Computed values

With DFT-r2SCAN, we obtain for the 36 Zn atoms in amorphous gallium-zinc oxide (1:1 Ga:Zn) (pristine, quenched model 5) (remark: not checked against measurements; a learned potential made the glass) a mean initial-state Zn 1s BE shift of the 3 atoms with 3 O nearest neighbors (vs. the overall Zn mean) of 0.64 eV, a mean initial-state Zn 1s BE shift of the 26 atoms with 4 O nearest neighbors (vs. the overall Zn mean) of -0.06 eV and a mean initial-state Zn 1s BE shift of the 6 atoms with 5 O nearest neighbors (vs. the overall Zn mean) of -0.03 eV.

Calculations on the 12 Zn atoms in a-InGaZnO (In:Ga:Zn = 4:1:1) (pristine, quenched model 7) with DFT-r2SCAN (remark: not checked against measurements; a learned potential made the glass) yield a mean initial-state Zn 1s BE shift of the 8 atoms with 4 O nearest neighbors (vs. the overall Zn mean) of 0.04 eV and a mean initial-state Zn 1s BE shift of the 3 atoms with 5 O nearest neighbors (vs. the overall Zn mean) of -0.26 eV.